Calculated properties

formula & case & method & remark & result \\
\hline
CsCl-type RuAl Σ75 (3 $\bar{4}$ 0)/(2 $\bar{1}$1 10) asymmetric grain boundary (52.2°) decorated with O interstitials & MLIP stability rank 16/127 (rank 1 most stable), solute coverage 0.75 atoms/nm² & r²SCAN + Landauer transport & this method missed its lab check on pure metals' clean boundaries & specific resistance added to the clean boundary's 0.046 fΩ m²; specific resistance 1.39 fΩ m²; mean electron reflection probability (incident from the (3 -4 0) grain) 65.3 %; mean electron reflection probability (incident from the (2 -11 10) grain) 65.4 %; Landauer conductance per area 0.4713 ×10¹⁵ S/m² \\
sulfur-containing 70° asymmetric GB with boundary planes (10 $\bar{6}$ $\bar{4}$ 1) and (8 $\bar{6}$ $\bar{2}$ $\bar{9}$) in hcp ruthenium & energetically lowest configuration sampled, 3.97 solute atoms per square nanometre & PBEsol + Landauer transport & the same calculation in r2SCAN missed its lab check on pure metals' clean boundaries; the solute changed the boundary's structure; a lower structure may exist & specific resistance added to the clean boundary's 0.089 fΩ m²; specific resistance 0.851 fΩ m²; mean electron reflection probability (incident from the (10 -6 -4 1) grain) 54.5 %; mean electron reflection probability (incident from the (8 -6 -2 -9) grain) 60.0 %; Landauer conductance per area 0.6720 ×10¹⁵ S/m² \\
silicon at a Σ7 (321)[$\bar{1}$11] symmetrical tilt grain boundary in face-centered cubic rhodium & on Rh sites, solute coverage 1.23 atoms/nm² & LAK + Landauer transport & the same calculation in r2SCAN missed its lab check on pure metals' clean boundaries; may not be converged & specific resistance added to the clean boundary's -0.012 fΩ m²; specific resistance 0.483 fΩ m²; mean electron reflection probability 52.9 %; Landauer conductance per area 1.096 ×10¹⁵ S/m² \\
F interstitial at the asymmetric Σ75 (3 $\bar{4}$ 0)/(2 $\bar{1}$1 10) grain boundary in bcc Mo (52.2°) & MLIP stability rank 3/129 (rank 1 most stable), solute coverage 0.67 atoms/nm² & LAK + Landauer transport & the same calculation in r2SCAN missed its lab check on pure metals' clean boundaries & specific resistance added to the clean boundary's 0.028 fΩ m²; specific resistance 1.03 fΩ m²; mean electron reflection probability (incident from the (3 -4 0) grain) 54.2 %; mean electron reflection probability (incident from the (2 -11 10) grain) 53.5 %; Landauer conductance per area 0.5243 ×10¹⁵ S/m² \\